Simulation summary

[HISS] O vacancy near the a-Al₂O₃/ZnO(11-20) interface, layer: amorphous Al₂O₃, distance from interface 2: 2.3 Å, bonded atoms: 3 Al (remark: one site in one model; a nearby site is lower; a lower state of another sort isn't counted; not converged with the cell's size; a lower structure may be missing; the same calculation in HSE06 missed its lab check): transition level above valence band of ZnO (+2/+1) = 2.49 eV